Cu2FeSe4Si (#121), (101)-oriented surface, half a plane of Fe termination above Se, from the bulk band edges; r²SCAN; electron affinity (EA): 4.79 eV
Ta2W2O11 (R-3m), (0001) surface, ending in O over W, from the bulk band edges; HSE; electron affinity (EA): 5.75 eV
F12Mn3SrTl4 (#229), (310)-oriented surface, F (out of 3 F) termination above F, from the bulk band edges; r²SCAN+U; electron affinity (EA): 2.14 eV
β-OsP4 (P-1), (22-1) surface, ending in 2 P over Os3P8, from the bulk band edges; HSE; electron affinity (EA): 3.67 eV